DFT results

- A-lanthanum sesquioxide, Cr-on-La substitution, charge -1, spin 2, about C1 symmetry, nucleus: La with 7 O at 2.34 to 2.77 Å, 4.03 Å from the atom with the most spin: DD-PBE0 on HSE06 geometries (remark: hardly checked against measurements for such a metal; the isotropic part lacks core polarization) ¹³⁹La isotropic hyperfine coupling constant 1.60 MHz, ¹³⁹La dipolar hyperfine term A_dip (A∥ = A_iso + 2A_dip) 0.27 MHz